DFT results

reaction Co(Me-amd)2* → Co(Me-amd)* + Me-amd* on Co/Si-terminated CoSi(100), Me-amd: N,N'-dimethylacetamidinate; rev-vdW-DF2 (remark: the barrier may be far too high, as the path may not begin at the reactant's lowest pose; DFT didn't follow the whole path); Co–N distance in the transition state, breaking bond 2.07 Å; TS imaginary mode frequency with a frozen slab (absolute value) 256 cm^-1; q_ads(TS), net Bader charge -0.28 e; zero-point energy correction to the forward activation energy -0.16 eV
reaction Co(iPr-amd)* → Co* + iPr-amd* on Co/Si-terminated CoSi2(110), iPr-amd: N,N'-diisopropylacetamidinate; rev-vdW-DF2; Co–N distance in the transition state, breaking bond 2.32 Å; TS imaginary mode frequency with a frozen slab (absolute value) 25 cm^-1; q_ads(TS), net Bader charge -0.82 e; zero-point energy correction to the forward activation energy -0.04 eV